First-principles data

Q: What does DFT (r2SCAN) give for a gold substitutional on zirconium (AuZr) in zircon-type ZrSiO4?
A: The nearest-neighbor Au-O distance (charge state +3) is 1.98 Å, the distance of the Au atom from the lattice site, charge +3 is 0.43 Å, the nearest-neighbor Au-O distance (charge state +1) is 2.02 Å, the distance of the Au atom from the lattice site, charge +1 is 0.41 Å, the nearest-neighbor Au-O distance (charge state 0) is 2.02 Å and the distance of the Au atom from the lattice site, charge 0 is 0.34 Å.